Calculated properties

Po₂Bi₂S [R3̄m, No. 166], two-dimensional crystal, 1-layer-thick film by DFT-LDA -> electron effective mass m* 0.05 m_0
NaCrSe₂ [R3m, No. 160] by DFT-LDA -> electron effective mass m* 0.32 m_0
Pb2Cd2SnSe5 [R-3m] by LAK -> electron effective mass m* 0.20 m_0
K2PtTe2 [Immm] by DFT (r2SCAN) (remark: doubtful) -> electron effective mass m* 0.40 m_0
ZrSnPtSe4S2 [Cm] by rev-vdW-DF2 -> electron effective mass m* 0.72 m_0
Ba₂Mg₂AsPO [Cmcm, No. 63] by DFT (r2SCAN) -> electron effective mass m* 0.24 m_0
ScBi2SbSe6 [Cm], sheet, 1 layer by r²SCAN+D3(BJ) -> electron effective mass m* 0.23 m_0
ordered CsCuCdSe₁.₅S₀.₅ [Cm, No. 8] by DFT (r2SCAN) -> electron effective mass m* 0.31 m_0
PbCdSnS₃ [P3m1, No. 156] by DFT (PBEsol) (remark: doubtful) -> electron effective mass m* 0.26 m_0
Rb2NiBr5 [I4mm] by r²SCAN+rVV10 -> electron effective mass m* 2.19 m_0
ordered W₀.₅Mo₀.₅STe [Pm, No. 6] by TM (remark: doubtful) -> electron effective mass m* 0.87 m_0
Sr₂LaFeO₆ [Fm3̄m, No. 225] by DFT (r2SCAN) (remark: not the ground state) -> electron effective mass m* 1.15 m_0